Simulation summary

| formula | space group | system | method | result |
|---|---|---|---|---|
| MgNbNi2 | P4/mmm, tetragonal | - | HSE06 | heat of formation -0.12 eV per atom |
| HfSn2O6 | P-31m, trigonal | +1.2% strain applied along the [0001] axis | HSE06 | frequency of the lowest Γ-point optical mode (negative values denote imaginary frequencies) 109.0 cm-1 |